Simulation summary

Cr2HfS4 (C2/m)
functional: r²SCAN + spin-orbit coupling
orbital moments (spins along [0.90 0 1], Cr): -0.017 μB
orbital moments (spins along [0.90 0 1], Hf): -0.054 μB
orbital moments (spins along b, Cr): -0.012 μB
orbital moments (spins along b, Hf): -0.026 μB